Q: What does r²SCAN+rVV10 give for Pd3Ge4 (R-3m)?
A: The calculated density is 8.41 g/cc, the signed distance to the hull of all other phases (positive above) is 131 meV/atom, the E_coh is 4.47 eV atom⁻¹ and the electronic density of states at the Fermi level N(E_F) is 0.36 per eV per atom.

Task: estimate the r²SCAN+rVV10 result for ZnCdTe2 (I-42d).
Answer: calculated density 5.77 g/cc, signed distance to the hull of all other phases (positive above) 4 meV/atom and E_coh 2.53 eV atom⁻¹

When SnBi2Te4 (R-3m) is measured, the density is 7.49 g/cm³ (trigonal, calculated from lattice parameters).
Q: What does r²SCAN+rVV10 give for SnBi2Te4 (R-3m)?
A: The calculated density is 7.30 g/cc, the signed distance to the hull of all other phases (positive above) is -4 meV/atom and the E_coh is 2.91 eV atom⁻¹.

Task: estimate the r2SCAN result for Na8Si7O18 (R-3m).
Answer: calculated density 3.02 g/cc, signed distance to the hull of all other phases (positive above) 30 meV/atom and E_coh 5.47 eV atom⁻¹

Task: estimate the r2SCAN result for Ir3Sc5 (P63/mcm).
Answer: calculated density 8.72 g/cc, signed distance to the hull of all other phases (positive above) 42 meV/atom, E_coh 6.07 eV atom⁻¹ and electronic density of states at the Fermi level N(E_F) 0.66 per eV per atom

Task: estimate the r2SCAN result for Mn3AsH (P4/mmm).
Answer: calculated density 6.86 g/cc, signed distance to the hull of all other phases (positive above) 77 meV/atom, E_coh 3.14 eV atom⁻¹ and electronic density of states at the Fermi level N(E_F) 0.27 per eV per atom

Experiment gives CdGdCsTe3 (Cmcm) a density of 5.829 g/cm³ (orthorhombic, calculated from X-ray cell).
Q: What does r²SCAN+rVV10 give for CdGdCsTe3 (Cmcm)?
A: The calculated density is 5.83 g/cc, the signed distance to the hull of all other phases (positive above) is -24 meV/atom and the E_coh is 3.61 eV atom⁻¹.

Task: estimate the r2SCAN result for Ti3CN2 (P-3m1).
Answer: calculated density 5.24 g/cc, signed distance to the hull of all other phases (positive above) 11 meV/atom, E_coh 6.85 eV atom⁻¹ and electronic density of states at the Fermi level N(E_F) 0.36 per eV per atom

Task: estimate the r²SCAN+rVV10 result for BiSc2O (P4/nmm).
Answer: calculated density 7.05 g/cc, signed distance to the hull of all other phases (positive above) 40 meV/atom, E_coh 5.49 eV atom⁻¹ and electronic density of states at the Fermi level N(E_F) 0.45 per eV per atom

Q: What does r²SCAN+rVV10 give for Cd4TeSe3 (Pmm2)?
A: The calculated density is 5.66 g/cc, the signed distance to the hull of all other phases (positive above) is 8 meV/atom and the E_coh is 2.66 eV atom⁻¹.

Task: estimate the r²SCAN+U result for manganese antimonate (P321).
Answer: calculated density 6.13 g/cc and signed distance to the hull of all other phases (positive above) -39 meV/atom

Task: estimate the r2SCAN result for ZnCu3 (P-6m2).
Answer: calculated density 8.89 g/cc, signed distance to the hull of all other phases (positive above) 51 meV/atom, E_coh 3.31 eV atom⁻¹ and electronic density of states at the Fermi level N(E_F) 0.31 per eV per atom

Measurements on YAl3 (hexagonal, high-temperature) find a density of 3.6 g/cm³.
Task: estimate the r2SCAN result for L12 yttrium trialuminide.
Answer: calculated density 3.69 g/cc, signed distance to the hull of all other phases (positive above) 29 meV/atom, E_coh 4.16 eV atom⁻¹ and electronic density of states at the Fermi level N(E_F) 0.27 per eV per atom

Task: estimate the r²SCAN+rVV10 result for HgZnS2 (R3m).
Answer: calculated density 6.15 g/cc, signed distance to the hull of all other phases (positive above) 57 meV/atom and E_coh 2.70 eV atom⁻¹

Task: estimate the r²SCAN+rVV10 result for Mo3Al2GeSi3 (I4mm).
Answer: calculated density 6.50 g/cc, signed distance to the hull of all other phases (positive above) 74 meV/atom, E_coh 5.22 eV atom⁻¹ and electronic density of states at the Fermi level N(E_F) 0.47 per eV per atom

Q: What does r2SCAN give for Ni4Ti3Mg (R-3m)?
A: The calculated density is 6.20 g/cc, the signed distance to the hull of all other phases (positive above) is 45 meV/atom, the E_coh is 4.62 eV atom⁻¹ and the electronic density of states at the Fermi level N(E_F) is 0.75 per eV per atom.